Simulation summary

Crystal	Symmetry	Case	measured	Method	Remark	Vacuum work function [eV]
3R-MoSSe	R3m	sheet, 4 layers	-	PBE+D3(BJ)	doubtful	3.58
(110)-oriented Pt surface	-	film thickness 12.5 Å	work function 5.5 eV (single crystal, (110) face)	GGA-PBEsol	-	5.43
(010)-oriented ordered PdGe$_{0.5}$Si$_{0.5}$ surface	Pmc2$_1$, orthorhombic	film thickness 12.6 Å	-	GGA-PBE	-	4.33
(100)-oriented SnNi$_2$Sc$_2$ surface	P4/mbm, tetragonal	film thickness 3.5 Å	-	GGA-PBEsol	-	3.29